First-principles data

Cl grain-boundary diffusion in fcc Rh along the Σ5 (310)[001] symmetric tilt boundary
functional: RPBE
remark: the same calculation in r2SCAN missed its lab check
Ea along [1-30], with any defect formation energy included: 1.35 eV

the reaction HCHO* → HCO* + H* on Mo(110) precovered with 10.7 F per nm², 1.12 nm² cell
functional: rev-vdW-DF2
remark: this method missed its lab check on clean surfaces' barriers; the layer has a lower arrangement that the search missed; the layer rearranges into a higher form than its reference, and a lower one may exist; any barrier to entering the layer is left out
TS energy vs. gas-phase reactant: -1.62 eV

CaF2 in Fm-3m, Na on Ca's site, net spin 2 μB at charge +1 and 1 μB at charge 0
functional: HISS
offset ΔQ of the potential energy curve minima for charge states +1 and 0: 4.44 amu^½ Å
maximum ionic displacement between the +1 and 0 charge states: 0.56 angstrom

CuInP2S6-type monolayer of AgBiP2Se6, paraelectric reference structure, own optimized lattice constants
functional: DFT (LDA)
remark: not checked against measurements
ΔE relative to the polar state: 66.04 meV per 10-atom cell

rutile GeO2, point defect Rh_Ge, charge +1, spin 1, about D2h symmetry, nucleus: Ge with 6 O at 1.85 to 1.90 Å, 3.47 Å from the atom with the most spin, mean of 4 alike
functional: hybrid DFT (HSE06)
remark: the isotropic part lacks core polarization
⁷³Ge A-tensor principal component with the smallest absolute value: 1.00 MHz
⁷³Ge A-tensor principal component (second largest in magnitude): 1.21 MHz
principal component of A(⁷³Ge) with the largest absolute value: 1.25 MHz

second intermediate in the aqueous cleavage of the Si-N bond of Si(NHSiH3)2(NH2)-NHSiH3 (a cluster model of silicon nitride) by F⁻ with NH4⁺, 3 further explicit waters, etchant at 1 mol/L, its parts already together, associative path; at this point: adduct
functional: ωB97M-V/SMD//B3LYP-D4
WBI(Si–N_leaving): 0.67
IAO atomic charge at the Si centre: 1.72 e
IAO atomic charge on the departing N atom: -1.16 e
WBI(Si–F, new bond): 0.37

GaN (10-10) surface, NH2:Ga = 1:1 and H:N = 1:1 in the top layer, NH2 on Ga and H on N, reaction N-H* + Ga(NMe2)3 → N-Ga(NMe2)2* + HNMe2 (first ligand exchange), 0.99 nm² slab cell
functional: RPBE//r2SCAN+rVV10
remark: not checked against measurements
binding energy before reaction (negative if bound): 0.62 eV
ΔE_rxn from the separated reactants to the separated products: 1.21 eV
reaction energy for the lowest-energy site found, between separated reactants and separated products: -0.14 eV
E_rxn with the gaseous product still adsorbed, relative to the separated reactants: 1.13 eV
E_des (product): 0.08 eV

aqueous conversion of [Zr(C5H8NO2)(OH)3(H2O)] (distorted octahedral, singlet, ligand bound by 1 amine N and 1 carboxyl O) to [Zr(C5H8NO2)(OH)3(H2O)2] (pentagonal bipyramidal, singlet, ligand bound by 1 amine N and 1 carboxyl O), balanced by liquid water; ligand, in any protonation state: L-prolinate
functional: LC-ωPBE-D3(BJ)/SMD//B3LYP-D4 with no outer waters
remark: not checked against measurements
ΔG°(25 °C): 35.8 kJ mol⁻¹